First-principles data

PtSn4 (Ccce), +2.25% shear strain between [010] and [001] / r²SCAN / average nearest-neighbor distance 2.800 Å / minimum first-shell coordination distance d$_{min}$ of Pt 2.800 Å / longest Pt bond length in the first coordination shell 2.825 Å
WFeRu$_6$ (P4/mmm) / r²SCAN (remark: not the ground state) / DOS near E$_F$ (about ±0.4 eV) 1.102 states/eV per atom / Voigt–Reuss–Hill shear modulus 146.0 GPa / E$_{VRH}$ 376.9 GPa / largest atomic spin magnetic moment 2.942 μ_B / ν$_H$ 0.291 / speed of sound (longitudinal, polycrystalline) 6.214 km/s
theta-Al2O3 (C2/m), +2.25% shear strain between [100] and [010] / HSE06 / average nearest-neighbor distance 1.784 Å / minimum first-shell coordination distance d$_{min}$ of Al 1.752 Å / longest Al bond length in the first coordination shell 2.008 Å
AgNi$_4$Sn (F$\bar{4}$3m) / PBEsol+DMFT / calculated energy gap 0.00 eV